amorphous Ga-Zn oxide (Ga:Zn = 5:1), Ga atom (bonded to 4 O; 3.79 Å from the defect) at an O vacancy holding one H (charge +1; as H on metal; the missing O was bonded to 3 Ga; nearest metals Ga at 1.6 Å, Ga at 2.0 Å, Ga at 3.0 Å, Ga at 3.1 Å and Zn at 3.3 Å) by HSE06 on r2SCAN geometries (remark: such values missed their lab check; a learned potential made the glass; includes a lasting rearrangement of the glass) => ⁷¹Ga quadrupolar coupling constant C_Q 23.6 MHz
amorphous In-Ga-O with In:Ga = 1:5, Ga atom (bonded to 4 O; to 5 O without the defect; 3.87 Å from the defect) at an O vacancy (charge +2; the missing O was bonded to 3 Ga; nearest metals Ga at 2.1 Å, Ga at 2.5 Å, Ga at 2.8 Å, Ga at 3.1 Å and Ga at 3.2 Å) by DFT-r2SCAN (remark: such values missed their lab check; a learned potential made the glass) => ⁷¹Ga quadrupolar coupling constant C_Q 24.5 MHz, asymmetry parameter η of the electric field gradient tensor 0.07